- Ti3Mo2Zn (No. 123), (101) facet, 6.0 Å film: r2SCAN (remark: doubtful: the average over energy may be far from the value at the Fermi level itself, and can even change the other way) near-Fermi-level density of states (DOS, window half-width ≈ 0.2 eV) 1.080 states/eV per atom
- HfRu2Ge (No. 225), (110) facet, 6.6 Å film: HSE06 (remark: doubtful) near-Fermi-level density of states (DOS, window half-width ≈ 0.2 eV) 0.467 states/eV per atom
- Zr6MoAg (C2/m), (100) surface, 7.0 Å film: HSE06 near-Fermi-level density of states (DOS, window half-width ≈ 0.2 eV) 0.751 states/eV per atom
- Ga2Al3 (No. 166), (10-11) facet, 7.5 Å film: r2SCAN (remark: doubtful) near-Fermi-level density of states (DOS, window half-width ≈ 0.2 eV) 0.306 states/eV per atom
- MgYAl, (10-10) film, about 9 Å thick, with Lu for the outermost Y: HSE06 near-Fermi-level density of states (DOS, window half-width ≈ 0.2 eV) 0.917 states/eV per atom
- Nb5V (No. 12), (110) facet, 9.2 Å film: HSE06 near-Fermi-level density of states (DOS, window half-width ≈ 0.2 eV) 1.018 states/eV per atom
- AuBi, film, in (110) orientation,, about 10 Å thick, with Ag for the outermost Au: r2SCAN near-Fermi-level density of states (DOS, window half-width ≈ 0.2 eV) 0.569 states/eV per atom
- ScMnSi, (100) film, about 8 Å thick (on the ordered crystal's own axes), with Fe for the outermost Mn: SOGGA near-Fermi-level density of states (DOS, window half-width ≈ 0.2 eV) 0.779 states/eV per atom, degree of spin polarisation around EF -12.68 %, maximum site-projected spin moment 1.925 Bohr magnetons
- TiMo8 (No. 12): SG4 near-Fermi-level density of states (DOS, window half-width ≈ 0.2 eV) 0.563 states/eV per atom
- AgGa3Al (No. 186), (10-10) facet, 10.2 Å film: HSE06 (remark: doubtful) near-Fermi-level density of states (DOS, window half-width ≈ 0.2 eV) 0.289 states/eV per atom
- La4Zn2O (I4/mmm), (001) surface, 21.8 Å film: GAM near-Fermi-level density of states (DOS, window half-width ≈ 0.2 eV) 1.125 states/eV per atom
- BaCa2Mg (No. 123): HSE06 near-Fermi-level density of states (DOS, window half-width ≈ 0.2 eV) 1.001 states/eV per atom, ⟨vF⟩ 3.483 10⁵ m/s
- ZrCu2Sn (P63/mmc), (10-10) surface, 11.1 Å film: HSE06 near-Fermi-level density of states (DOS, window half-width ≈ 0.2 eV) 0.278 states/eV per atom
- Ti3Te2 (I4/mmm), sheet, 3 layers: rVV10 near-Fermi-level density of states (DOS, window half-width ≈ 0.2 eV) 0.986 states/eV per atom
- Ti3TaMo8 (Immm), (001) surface, 14.3 Å film: PBEsol near-Fermi-level density of states (DOS, window half-width ≈ 0.2 eV) 0.983 states/eV per atom
- SrCuRhSb2 (No. 129): r2SCAN near-Fermi-level density of states (DOS, window half-width ≈ 0.2 eV) 0.402 states/eV per atom
- Y3MnAl3Si2 (P-62m), (10-10) surface, 17.7 Å film: PBEsol (remark: not the ground state) near-Fermi-level density of states (DOS, window half-width ≈ 0.2 eV) 0.596 states/eV per atom, degree of spin polarisation around EF -50.44 %, maximum site-projected spin moment 2.386 Bohr magnetons
- CrB-type niobium monoboride: SCAN+rVV10 near-Fermi-level density of states (DOS, window half-width ≈ 0.2 eV) 0.235 states/eV per atom, ⟨vF⟩ 5.779 10⁵ m/s
- Ti3Mo2Co (No. 123), (110) facet, 8.7 Å film: PBEsol near-Fermi-level density of states (DOS, window half-width ≈ 0.2 eV) 1.181 states/eV per atom, maximum site-projected spin moment 0.000 Bohr magnetons
- Ge2Si3C5 (No. 44): LDA near-Fermi-level density of states (DOS, window half-width ≈ 0.2 eV) 0.140 states/eV per atom
- DyCo2Ge2 (I4/mmm), (100) surface, 3.9 Å film: PBEsol near-Fermi-level density of states (DOS, window half-width ≈ 0.2 eV) 2.244 states/eV per atom, degree of spin polarisation around EF -72.76 %, maximum site-projected spin moment 4.602 Bohr magnetons
- Ca3Pd4Sn2 (No. 12), (010) facet, 6.8 Å film: vdW-DF2 (remark: doubtful) near-Fermi-level density of states (DOS, window half-width ≈ 0.2 eV) 0.669 states/eV per atom
- Pt2Ag5, (100) film, about 9 Å thick ({310} on the underlying cubic axes), with Li for the outermost Ag: LDA (remark: doubtful) near-Fermi-level density of states (DOS, window half-width ≈ 0.2 eV) 0.337 states/eV per atom
- Ir6Zn5Ge (No. 65), (010) facet, 19.1 Å film: HSE06 near-Fermi-level density of states (DOS, window half-width ≈ 0.2 eV) 0.243 states/eV per atom